DFT results

| Formula | System | Functional | Remark | Harmonic wavenumber [cm-1] |
|---|---|---|---|---|
| amorphous SiO2 surface carrying 4.1 × 10¹⁴ OH/cm² | band of the C-C stretch of CH3 bonded to C (mixed with the N-C stretch of CH2 bonded to C and N; the lower in wavenumber of 2 such; one mode per cell) at the reacting site after the step O-H* + (O)2Hf(NEtMe)2* → (O)3Hf(NEtMe)* + HNEtMe (earlier: Hf(NEtMe)4 binds at O-H and loses NEtMe as HNEtMe, then the grafted group loses NEtMe as HNEtMe to another O-H), 1.5 nm² surface cell | DFT-PBEsol | such values missed their lab check in r2SCAN+rVV10; one small patch, and a learned potential made the glass; the product may have lower forms | 879 |